First-principles data

the reaction HCOOH* + Cl* → HCOO* + HCl* on Ru(0001) was studied in rev-vdW-DF2, where its length of the breaking O-H bond in the transition state equals 1.56 Å, its hydrogen-chlorine distance in the activated complex (bond being formed) equals 1.38 Å, its absolute value of the transition-state imaginary frequency, frozen slab equals 41 1/cm, its net adsorbate charge at the transition state from Bader analysis equals -0.58 e and its ZPE(TS) − ZPE(reactant state) equals -0.10 eV.
the reaction H₂O* + Br* → HBr* + OH* on the Mo(110) surface was studied in rev-vdW-DF2, where its length of the breaking O-H bond in the transition state equals 1.88 Å, its hydrogen-bromine distance in the activated complex (bond being formed) equals 1.47 Å, its absolute value of the transition-state imaginary frequency, frozen slab equals 110 1/cm, its net adsorbate charge at the transition state from Bader analysis equals -0.64 e and its ZPE(TS) − ZPE(reactant state) equals -0.14 eV.